{"compound": "film of hexagonal AuSn(10-11) on orthorhombic LaAsTe(101)", "method": "r2SCAN+rVV10", "remark": "this method failed a lab check: work of separation", "work of separation [J/m²]": 1.15}
{"compound": "Pnna GeAsSe(001) on Fm-3m SnTe(100)", "method": "r2SCAN+rVV10", "work of separation [J/m²]": 0.31, "shortest distance across [Å]": 3.39, "interface dipole [eV]": 0.00}
{"compound": "film of cubic Cs(110) on hexagonal InN(11-20)", "method": "r2SCAN+rVV10", "remark": "this method failed a lab check: work of separation", "work of separation [J/m²]": 0.83}
{"compound": "film of trigonal SiTe2(0001) on rhombohedral Ga2O3(0001)", "method": "r2SCAN+rVV10", "remark": "this method failed a lab check: work of separation", "work of separation [J/m²]": 0.43}
{"compound": "film of cubic CdTe(110) on monoclinic Lu2Si2O7(010)", "method": "r2SCAN+rVV10", "work of separation [J/m²]": 0.66, "shortest distance across [Å]": 2.29, "interface dipole [eV]": 1.82}
{"compound": "film of rhombohedral Al2O3(01-12) on rhombohedral AlF3(01-12)", "method": "r2SCAN+rVV10", "work of separation [J/m²]": 1.54, "shortest distance across [Å]": 1.72, "interface dipole [eV]": -3.13}
{"compound": "film of cubic NiSi2(110) on orthorhombic BaB2Se6(001)", "method": "r2SCAN+rVV10", "remark": "this method failed a lab check: work of separation", "work of separation [J/m²]": 0.61}
{"compound": "film of hexagonal Co(0001) on hexagonal NaO(10-10)", "method": "r2SCAN+rVV10", "remark": "this method failed a lab check: work of separation", "work of separation [J/m²]": 2.11}
{"compound": "film of monoclinic TiO(20-1) on tetragonal CuAlTe2(110)", "method": "r2SCAN+rVV10", "remark": "this method failed a lab check: work of separation", "work of separation [J/m²]": 1.19}
{"compound": "film of monoclinic Pd7Se2(10-1) on orthorhombic ZnAs(100)", "method": "r2SCAN+rVV10", "remark": "this method failed a lab check: work of separation", "work of separation [J/m²]": 1.89}
{"compound": "Li-terminated LiAlO2(101)/Na(110) interface", "method": "r2SCAN+rVV10", "remark": "this method failed a lab check: a work of adhesion's change between two substrates", "work of separation [J/m²]": 0.44, "work of adhesion (at most twice the metal's surface energy) [J/m²]": 0.44, "contact angle [degrees]": 46}
{"compound": "film of triclinic CaGe2O5(10-1) on tetragonal BaMoO4(101)", "method": "r2SCAN+rVV10", "work of separation [J/m²]": 0.83, "shortest distance across [Å]": 2.37, "interface dipole [eV]": 0.60}
{"compound": "PdSi(111)/Ag(001) interface", "method": "r2SCAN+rVV10", "work of separation [J/m²]": 2.06, "work of adhesion (at most twice the metal's surface energy) [J/m²]": 2.06, "contact angle [degrees]": 54, "spacing [Å]": 1.73}
{"compound": "film of rhombohedral NaBiO3(0001) on cubic AlAs(110)", "method": "r2SCAN+rVV10", "work of separation [J/m²]": 1.47, "shortest distance across [Å]": 1.71, "interface dipole [eV]": -0.69}
{"compound": "film of cubic HoTl(100) on trigonal Tm2O2S(01-11)", "method": "r2SCAN+rVV10", "remark": "this method failed a lab check: work of separation", "work of separation [J/m²]": 1.96}
{"compound": "I4/mmm WSi2(001) on C2/m Y2Si2O7(110)", "method": "r2SCAN+rVV10", "remark": "this method failed a lab check: work of separation", "work of separation [J/m²]": 1.35}
{"compound": "film of tetragonal ZnGeP2(110) on cubic CaF2(110)", "method": "r2SCAN+rVV10", "work of separation [J/m²]": 0.71, "shortest distance across [Å]": 1.92, "interface dipole [eV]": 2.25}
{"compound": "I4/mcm W5Si3(100) on Cmcm TiSi2(010)", "method": "r2SCAN+rVV10", "work of separation [J/m²]": 3.49, "shortest distance across [Å]": 2.45, "contact potential [eV]": 0.47}
{"compound": "Cu(111) on BaWO4(101) (scheelite structure)", "method": "r2SCAN+rVV10", "remark": "this method failed a lab check: a work of adhesion's change between two substrates", "work of separation [J/m²]": 0.49, "work of adhesion (at most twice the metal's surface energy) [J/m²]": 0.49, "contact angle [degrees]": 138}
{"compound": "film of cubic PrMg2(100) on tetragonal AgLaOS(102)", "method": "r2SCAN+rVV10", "remark": "this method failed a lab check: work of separation", "work of separation [J/m²]": 1.51}
{"compound": "film of tetragonal BaTe3(001) on orthorhombic InGaN2(100) [wurtzite (11-20)]", "method": "r2SCAN+rVV10", "work of separation [J/m²]": 0.90, "shortest distance across [Å]": 2.12, "interface dipole [eV]": 0.81}
{"compound": "film of cubic YbIn(110) on cubic LaZn(110)", "method": "r2SCAN+rVV10", "work of separation [J/m²]": 1.99, "shortest distance across [Å]": 3.18, "contact potential [eV]": 0.44}
{"compound": "Ca-terminated CaZrO3(010)/Ta(110) interface", "method": "r2SCAN+rVV10", "remark": "this method failed a lab check: a work of adhesion's change between two substrates", "work of separation [J/m²]": 1.66, "work of adhesion (at most twice the metal's surface energy) [J/m²]": 1.66, "contact angle [degrees]": 115}
{"compound": "P213 CoSi(100) on I4/mmm In(001)", "method": "r2SCAN+rVV10", "work of separation [J/m²]": 1.93, "shortest distance across [Å]": 2.60, "contact potential [eV]": 0.60}